Calculated properties

compound, system, method, remark, segregation energy from its most stable site in bulk Cu (negative if bound) (most stable site) [eV]
W-decorated Σ11 (332)[1-10] STGB of FCC Cu, segregant areal density 0.83 nm^-2, RPBE, the same calculation in r2SCAN missed its lab check, -0.09